DFT results

At the r2SCAN meta-GGA level, AgSnF8 in Cc, no. 9 shows a formation energy of -1.74 eV/atom.
According to r²SCAN+U+rVV10, molybdenum tetrachloride in P-31m, no. 162 has a formation energy of -1.06 eV/atom. When MoCl4 (phase not stated) is measured, the formation enthalpy is -114.8 kcal/mol (298 K).
At the HSEsol level, Li5InTe4 in I-4, no. 82 shows a formation energy of -0.92 eV/atom.
At the r2SCAN meta-GGA level, TiNbGe in P4/nmm shows a formation energy of -0.56 eV/atom.
At the r2SCAN meta-GGA level, Nb3Co5B2 in P4/mbm, no. 127 shows a formation energy of -0.31 eV/atom.
At the r²SCAN+rVV10 level, Ag3Au2In5Se10 in P1, no. 1 shows a formation energy of -0.44 eV/atom.
According to r²SCAN+U, Mn2CrI7 in C2, no. 5 has a formation energy of -0.60 eV/atom.
At the HSE06 hybrid DFT level, type-a potassium copper fluoride shows a formation energy of -2.32 eV/atom.
At the r²SCAN+D4 level, bismuth antimonide in Pnma, no. 62 shows a formation energy of 0.03 eV/atom.
At the r²SCAN+rVV10 level, BeCO3 in R3c shows a formation energy of -1.95 eV/atom. In experiments on BeCO3 (phase not stated), the formation enthalpy is -2.123 eV/atom.
At the r2SCAN meta-GGA level, Ba2CaF6 in P-62m, no. 189 shows a formation energy of -4.14 eV/atom.
At the DFT (PBEsol) level, BaAgP in P63/mmc, no. 194 shows a formation energy of -0.78 eV/atom.
At the r²SCAN+D4 level, (P4N4Br8)(Br2)2 in P-1 shows a formation energy of -0.32 eV/atom.
According to r2SCAN meta-GGA, Na2MgC4 in P42/nmc, no. 137 has a formation energy of 0.16 eV/atom.
According to r2SCAN meta-GGA, Re3N3F14 in P1, no. 1 has a formation energy of -1.91 eV/atom.
At the optB86b-vdW level, Th2TeI2 in R-3m shows a formation energy of -1.06 eV/atom.
According to r2SCAN meta-GGA, ThRuGa in P-62m, no. 189 has a formation energy of -0.65 eV/atom.
At the r2SCAN meta-GGA level, germanium in P-6m2, no. 187 shows a formation energy of 0.12 eV/atom.
According to r2SCAN meta-GGA, Mg2ZrC2 in P-3m1 has a formation energy of -0.14 eV/atom.
According to r²SCAN+U, AgCrO3 in C2/c, no. 15 has a formation energy of -1.29 eV/atom.
At the r2SCAN meta-GGA level, hexagonal MnNiGa in P63/mmc, no. 194 shows a formation energy of -0.37 eV/atom.
At the vdW-DF-cx level, LuAuOSe in Cmme, no. 67 shows a formation energy of -1.88 eV/atom.
At the r²SCAN+rVV10 level, Rb3Pd2Sc3Se10 in C2/m, no. 12 (spin-paired calculation) shows a formation energy of -1.30 eV/atom.
At the r²SCAN+rVV10 level, (H3O)AlF4 in C2/m, no. 12 shows a formation energy of -2.48 eV/atom.
At the r²SCANh level, NaCuSe in P4/nmm, no. 129 shows a formation energy of -0.78 eV/atom.
At the r²SCAN+rVV10 level, Tl2NiF4 in I4/mmm, no. 139 shows a formation energy of -2.10 eV/atom.
At the DFT (PBE) level, Cr5CoB4 in P4/m shows a formation energy of -0.42 eV/atom.
According to r2SCAN meta-GGA, KGe2N3 in Cmc21, no. 36 has a formation energy of -0.27 eV/atom.
At the r2SCAN meta-GGA level, Rh5Be4Ge in P4/nmm, no. 129 shows a formation energy of -0.67 eV/atom.
According to r2SCAN meta-GGA, Y5CAs3 in R3m, no. 160 (spin-paired calculation) has a formation energy of -1.24 eV/atom.
According to r2SCAN meta-GGA, ordered W0.75Mo0.25B in Amm2, no. 38 has a formation energy of -0.41 eV/atom.
At the DFT (PBEsol) level, MgReH8 in C2/m, no. 12 shows a formation energy of -0.15 eV/atom.